First-principles data

PtPbF6 [#148], on the lattice of PdPbF6
functional: r²SCAN
mean distance to the closest neighbouring atom: 2.009 Å
average Pt-site bond length (6 nearest neighbors): 1.942 Å

K2YBiTe4 [#10]
functional: GGA-PBEsol
remark: doubtful
conduction-band effective mass: 0.21 m₀

TiRuAl2 [P-6m2]
functional: PET-OMAD-S (machine-learned potential)
bulk modulus K: 131 GPa

ordered Sn0.25Si0.75 [#59], -2.25% biaxial strain in the (010) plane, other dimensions held
functional: evGW0@r2SCAN
calculated smallest direct gap: 0.764 eV